With HSE06, we obtain for the vacancy-Si pair (VGa–SiGa) in GaN (charge 0, spin 1, about C1 symmetry, nucleus: Ga with 4 N at 1.91 to 1.99 Å, 5.15 Å from the atom with the most spin) (remark: the ground state is unsure) a ⁶⁹Ga quadrupole coupling constant of -14.7 MHz, an asymmetry of the EFG tensor of 0.13, a N↑ − N↓ in the atom's Voronoi cell of -0.006 electrons, an integrated s spin density inside the atomic PAW sphere of -0.006 electrons, an atomic p spin population ρp (PAW sphere) of -0.011 electrons and a d contribution to the site's PAW-sphere spin magnetisation of 0.009 electrons.